interstitially dissolved B at the (114)[1-10] symmetric tilt boundary in C11b WSi2 (1 solute atom per 0.82 nm²) was studied in RPBE (remark: not checked against measurements), where its segregation energy from an interstitial site in bulk WSi2 (negative if bound) (most stable site) equals -2.06 eV.